Computed values

| Formula | Space group | System | Method | Remark | Result |
|---|---|---|---|---|---|
| 4H-silicon carbide | - | Ge dopant on a Si site paired with F in an interstitial position, 4H structure, charge state -1, at the silicon site coordinated by 4 carbon atoms at 1.88 to 1.89 Å | r²SCAN | such values missed their lab check | initial-state contribution to the C 1s XPS binding-energy shift from the pristine crystal, averaged over 2 atoms 1.7 Å from the defect centre -0.44 eV; initial-state contribution to the Si 2p XPS binding-energy shift from the pristine crystal, averaged over 2 atoms 2.2 Å from the defect centre -0.23 eV; ΔEB(C 1s) w.r.t. perfect bulk (initial-state approx., 1 atom, 2.5 Å from defect center) -0.77 eV; initial-state contribution to the Si 2p XPS binding-energy shift from the pristine crystal, averaged over 2 atoms 2.6 Å from the defect centre -0.38 eV; ΔEB(C 1s) w.r.t. perfect bulk (initial-state approx., 1 atom, 2.7 Å from defect center) -0.21 eV; ΔEB(C 1s) w.r.t. perfect bulk (initial-state approx., 1 atom, 2.8 Å from defect center) -0.54 eV |
| C | Fd-3m | Be on C's site next to S on C's site, charge 0 | r²SCAN | such values missed their lab check; one k-point can split like atoms by about 0.3 eV | initial-state contribution to the C 1s XPS binding-energy shift from the pristine crystal, averaged over 3 atoms 2.0 Å from the defect centre -2.20 eV; initial-state contribution to the C 1s XPS binding-energy shift from the pristine crystal, averaged over 3 atoms 2.2 Å from the defect centre 0.92 eV; initial-state contribution to the C 1s XPS binding-energy shift from the pristine crystal, averaged over 5 atoms 2.7 Å from the defect centre 0.38 eV; initial-state contribution to the C 1s XPS binding-energy shift from the pristine crystal, averaged over 3 atoms 3.1 Å from the defect centre -0.36 eV; initial-state contribution to the C 1s XPS binding-energy shift from the pristine crystal, averaged over 2 atoms 3.4 Å from the defect centre 0.51 eV |